- BaAu$_{2}$SiSe$_{4}$ [No. 20]: r2SCANh average volume per atom 28 A^3/atom